Calculated properties

crystal & symmetry & functional & result \\
\hline
monoclinic CaRh3 & C2/m, No. 12 & r2SCAN & density 8.42 g/cm³; energy above competing phases 51 meV/atom; cohesive energy 4.89 eV/atom; states at Fermi level 1.07 per eV per atom \\
monoclinic Cu2ZnGeTe2S2 & C2, No. 5 & r2SCAN+rVV10 & density 5.43 g/cm³; energy above competing phases 82 meV/atom; cohesive energy 3.46 eV/atom \\
monoclinic Tl2HfO3 & P21/m, No. 11 & r2SCAN+rVV10 & density 9.98 g/cm³; energy above competing phases 61 meV/atom; cohesive energy 5.53 eV/atom \\
orthorhombic HfTa3C4 & Cmmm, No. 65 & r2SCAN & density 14.01 g/cm³; energy above competing phases -1 meV/atom; cohesive energy 8.38 eV/atom; states at Fermi level 0.28 per eV per atom \\